First-principles data

[r2SCAN+rVV10] bare (110) face of molybdenum, hexafluoroacetylacetone (enol) adsorbed, 1.12 nm² supercell: energy change on adsorption of the intact molecule (negative if bound) = -3.65 eV
[PBEsol on r2SCAN+rVV10 geometries] freestanding rutile-type TiO2 (P42/mnm) nanosheet with (101) faces and a thickness of 6 cation layers, (2×1) surface cell, 2 extra O in peroxide form per face per 50 Å² (remark: not checked against measurements; these methods wrongly put other TiO2 phases below rutile): total energy minus the energies of bulk rutile (P42/mnm) and isolated O2 at 0 K = 315.0 meV per cation
[ωB97M-V/SMD//B3LYP-D4] Ge-H cleavage reaction between F⁻(aq) and the Ge(SiH3)F2-H cluster model of SiGe, 1 M etchant, 3 more waters treated explicitly, associative channel (remark: this method missed its lab check): ΔE_el(separated reactants → reactant complex) = -29.3 kJ/mol, ΔE_el(separated reactants → intermediate adduct) = -67.8 kJ/mol, electronic energy of the second transition state relative to the separated reactants (Ge-O forms, Ge-H breaks and 3 H transfers) = 74.9 kJ/mol, electronic energy change from the isolated reactants to the product complex = -75.6 kJ/mol
[r2SCAN] amorphous In-Ga oxide (In:Ga = 2:1), O atom (bonded to 2 In and 1 Ga; 2.73 Å from the defect) at an O vacancy holding one H (charge +1; as H on metal; the missing O was bonded to 1 In and 2 Ga; nearest metals Ga at 2.1 Å, Ga at 2.5 Å, In at 3.1 Å, Ga at 3.2 Å and Ga at 3.6 Å) (remark: such values missed their lab check; a learned potential made the glass): ¹⁷O quadrupole coupling C_Q (eQV_zz/h) = 5.04 MHz, electric-field-gradient (EFG) asymmetry η = 0.53